First-principles data

Task: estimate the r2SCAN with HSE06 band edges result for Co replacing Ni in 2H-BaNiO₃ (P6₃/mmc, No. 194).
Answer: (+1/0) donor level above the valence band 1.32 eV, (+1/0) donor level below the conduction band 1.93 eV, (0/−1) acceptor level above the valence band 2.13 eV and (0/−1) acceptor level below the conduction band 1.12 eV

Q: What does HSE06 give for Sc on Hf's site next to Si on Hf's site in monoclinic HfO2 (P21/c) (remark: some electrons of Sc_Hf–Si_Hf(-3) may be the host's own)?
A: The (−2/−3) triple acceptor level above the valence band is 5.30 eV and the (−2/−3) triple acceptor level below the conduction band is 0.39 eV.